Lu₂MoWN₆ (No. 146) by PBEsol => strong-absorption onset (α = 10 μm⁻¹) 1.609 eV, reflectance R at λ = 589 nm 46.13 %, real refractive index (589 nm) 4.524, real refractive index (193 nm) 2.293, imaginary part of the refractive index at 193 nm 1.655
Li2BaSiO4 (I-42m), +1% biaxial strain in the (100) plane by evGW@r²SCAN => strong-absorption onset (α = 10 μm⁻¹) 8.928 eV, reflectance R at λ = 589 nm 5.898 %, real refractive index (589 nm) 1.641, imaginary part of the refractive index at 589 nm 0.000, real refractive index (193 nm) 1.782, imaginary part of the refractive index at 193 nm 0.000
HfSn₄S₄Se₆ (No. 156), under biaxial strain of +2% in the (0001) plane by HSE06+D3(BJ) => strong-absorption onset (α = 10 μm⁻¹) 2.393 eV, reflectance R at λ = 589 nm 29.90 %, real refractive index (589 nm) 3.398, imaginary part of the refractive index at 589 nm 0.216, real refractive index (193 nm) 2.441, imaginary part of the refractive index at 193 nm 2.278
BeAg₂GeS₄ (No. 82) by HSE06 => strong-absorption onset (α = 10 μm⁻¹) 3.525 eV, reflectance R at λ = 589 nm 18.37 %, real refractive index (589 nm) 2.500, real refractive index (193 nm) 2.607, imaginary part of the refractive index at 193 nm 1.401
K₆OSe₂ (No. 164), shear strain of +4.5% between the [11̄00] and [0001] directions by TASK => strong-absorption onset (α = 10 μm⁻¹) 5.460 eV, reflectance R at λ = 589 nm 6.350 %, real refractive index (589 nm) 1.674, imaginary part of the refractive index at 589 nm 0.000, real refractive index (193 nm) 2.340, imaginary part of the refractive index at 193 nm 0.349
KBiSn₂O₆ (No. 146) by HSE06 => strong-absorption onset (α = 10 μm⁻¹) 4.539 eV, reflectance R at λ = 589 nm 11.90 %, real refractive index (589 nm) 2.053, imaginary part of the refractive index at 589 nm 0.000, real refractive index (193 nm) 2.223, imaginary part of the refractive index at 193 nm 0.787
PbZnSe₂ (No. 26) by HSE06 => strong-absorption onset (α = 10 μm⁻¹) 3.046 eV, reflectance R at λ = 589 nm 22.32 %, real refractive index (589 nm) 2.791, imaginary part of the refractive index at 589 nm 0.000, real refractive index (193 nm) 1.761, imaginary part of the refractive index at 193 nm 1.854
TiZrO4 (C2/m), -3% uniaxial strain along [001] by HSE06 => strong-absorption onset (α = 10 μm⁻¹) 5.002 eV, reflectance R at λ = 589 nm 12.94 %, real refractive index (589 nm) 2.124, imaginary part of the refractive index at 589 nm 0.000, real refractive index (193 nm) 2.138, imaginary part of the refractive index at 193 nm 1.234 [experiment: TiZrO4 (Pbcn): refractive index = 2.2 (film, at 500 nm)]
Zn₃HgSe₂Te₂ (No. 38) by GAM => strong-absorption onset (α = 10 μm⁻¹) 2.081 eV, reflectance R at λ = 589 nm 31.36 %, real refractive index (589 nm) 3.467, imaginary part of the refractive index at 589 nm 0.498, real refractive index (193 nm) 1.827, imaginary part of the refractive index at 193 nm 2.202
PbMgSe2 (Pmc21), on the lattice of PbCdSe2 by r2SCAN => strong-absorption onset (α = 10 μm⁻¹) 2.878 eV, reflectance R at λ = 589 nm 22.33 %, real refractive index (589 nm) 2.792, imaginary part of the refractive index at 589 nm 0.000, real refractive index (193 nm) 1.567, imaginary part of the refractive index at 193 nm 1.393
K4NaLiB2P4 (Cm) by PBEsol => strong-absorption onset (α = 10 μm⁻¹) 2.294 eV, reflectance R at λ = 589 nm 27.81 %, real refractive index (589 nm) 3.226, imaginary part of the refractive index at 589 nm 0.123, real refractive index (193 nm) 1.610, imaginary part of the refractive index at 193 nm 1.605
SbNO₂F₆ (No. 65), at 8 GPa by rev-vdW-DF2 => strong-absorption onset (α = 10 μm⁻¹) 4.306 eV, reflectance R at λ = 589 nm 7.385 %, real refractive index (589 nm) 1.746, imaginary part of the refractive index at 589 nm 0.000, real refractive index (193 nm) 1.961, imaginary part of the refractive index at 193 nm 0.339
Al₂B₆N₅P₃ (No. 156), ε_[11̄00] = -1%, uniaxial by r²SCAN0 => strong-absorption onset (α = 10 μm⁻¹) 5.076 eV, reflectance R at λ = 589 nm 17.81 %, real refractive index (589 nm) 2.460, imaginary part of the refractive index at 589 nm 0.000, real refractive index (193 nm) 3.095, imaginary part of the refractive index at 193 nm 0.520
Ba₃ZnAs₂O (No. 123), at 2 GPa by PBEsol => strong-absorption onset (α = 10 μm⁻¹) 1.581 eV, reflectance R at λ = 589 nm 26.82 %, real refractive index (589 nm) 2.965, imaginary part of the refractive index at 589 nm 0.697, real refractive index (193 nm) 1.379, imaginary part of the refractive index at 193 nm 1.678
ScBiO4 (Cmmm) by MN12-SX => strong-absorption onset (α = 10 μm⁻¹) 3.516 eV, reflectance R at λ = 589 nm 14.52 %, real refractive index (589 nm) 2.231, imaginary part of the refractive index at 589 nm 0.000, real refractive index (193 nm) 2.185, imaginary part of the refractive index at 193 nm 0.497
KSrAs (No. 129), keeping the KSrSb lattice by PBEsol => strong-absorption onset (α = 10 μm⁻¹) 1.720 eV, reflectance R at λ = 589 nm 33.20 %, real refractive index (589 nm) 3.352, imaginary part of the refractive index at 589 nm 1.063, real refractive index (193 nm) 0.993, imaginary part of the refractive index at 193 nm 0.978